First-principles data

- L12 Cu3Ag: EAM (force field) bulk modulus 146 GPa